Computed values

## amorphous SiO2 with 4.1×10¹⁴ OH/cm², reaction O-H* + Ru(EtCp)2 → O-Ru(EtCp)* + EtCpH (Ru(EtCp)2 = bis(ethylcyclopentadienyl)ruthenium) at a full inhibitor layer of tris(dimethylamino)(methyl)silane (bound by SiMe(NMe2)3 + H* → SiC5H15N2* + C2H7N; 1.4 per nm²), A = 1.45 nm² per cell
r2SCAN+rVV10 results
remark: one patch of a glass that a learned potential made; the slab has a lower form
r‡(H–C) for the reacting atoms: 1.36 Å
r‡(Ru–O) for the reacting atoms: 2.26 Å
r‡(O–H) for the reacting atoms: 1.22 Å
shortest reacting Ru–C bond distance in the transition-state structure, of 5: 2.18 Å
reacting Ru-C distance at the transition state, longest of 5: 2.93 Å